Calculated properties

Within DD-PBE0 on HSE06 geometries, a pair made of an O-on-C substitution and an O-on-C substitution in 4H-carborundum (4H polytype, charge -1, spin 1/2, on the hexagonal site of C and the hexagonal site of C, about C1 symmetry, nucleus: Si with 3 C at 1.90 to 1.95 Å, 2.98 Å from the atom with the most spin) is found to have a Voronoi spin population of the atom of 0.104 electrons. A B-vacancy complex in diamond cubic elemental silicon (Fd-3m) (charge 0, spin 1/2, about Cs symmetry, nucleus: Si with 4 Si at 2.35 to 2.36 Å, 3.81 Å from the atom with the most spin, mean of 2 alike) was studied in PBEsol on HSE06 geometries, where its Voronoi spin population of the atom equals 0.032 electrons. A pair made of a Sn-on-In substitution and a Ga vacancy defect in indium gallium zinc oxide (P2/m) (Ga and Zn ordered in rows, charge -1, spin 1/2, on the In site with 6 O at a mean 2.19 Å, about C1 symmetry, nucleus: Zn with 4 O at 1.94 to 2.00 Å, 1.97 Å from the atom with the most spin) was studied in hybrid DFT (HSE06), where its Voronoi spin population of the atom equals 0.007 electrons, its net s-electron spin within the atom's projector augmented-wave sphere equals -0.004 electrons, its net p-electron spin within the atom's projector augmented-wave sphere equals -0.006 electrons and its Nd↑ − Nd↓ in the atom's PAW sphere equals 0.016 electrons. Within PBEsol on HSE06 geometries, a pair made of a Ga-on-Si substitution and a N-on-O substitution in α-quartz silicon(IV) oxide (charge +1, spin 1/2, about C1 symmetry, nucleus: Si with 4 O at 1.58 to 1.73 Å, 2.83 Å from the atom with the most spin) is found to have a Voronoi spin population of the atom of 0.006 electrons. Within PBEsol on HSE06 geometries, a vacancy of Ge next to a vacancy of Si in zinc-blende SiGe (F-43m) (an ordered alloy, charge -3, spin 1/2, about C1 symmetry, nucleus: Si with 3 Ge at 2.41 to 2.51 Å, 5.55 Å from the atom with the most spin) (remark: sensitive to the k-mesh) is found to have a Voronoi spin population of the atom of 0.013 electrons. The Co interstitial in m-hafnium dioxide (charge +2, spin 1/2, about Ci symmetry, nucleus: Hf with 7 O at 2.05 to 2.23 Å and 1 Co at 2.53 Å, 2.53 Å from the atom with the most spin, mean of 2 alike) was studied in DD-PBE0 on HSE06 geometries, where its Voronoi spin population of the atom equals -0.004 electrons. Within PBEsol on HSE06 geometries, the Ti interstitial in β-trisilicon tetranitride (P6_3/m) (charge +2, spin 1, about S6 symmetry, nucleus: Ti with 6 N at 2.39 Å, part of the defect and with the most spin) is found to have a Voronoi spin population of the atom of 1.685 electrons. A pair made of O on the N site and the H interstitial in sinoite (disilicon dinitride oxide) (charge -1, spin 1/2, about C1 symmetry, nucleus: Si with 1 H at 1.47 Å, 1 O at 1.66 Å, 2 N at 1.80 to 1.81 Å and 1 Si at 2.48 Å, 2.48 Å from the atom with the most spin) was studied in PBEsol on HSE06 geometries (remark: this charge is never the stable one), where its Voronoi spin population of the atom equals 0.156 electrons. A Fe-on-Al substitution in sapphire (aluminium oxide) (charge 0, spin 5/2, about C3 symmetry, nucleus: Fe with 6 O at 1.92 to 2.07 Å, part of the defect and with the most spin) was studied in DD-PBE0 on HSE06 geometries, where its Voronoi spin population of the atom equals 4.329 electrons.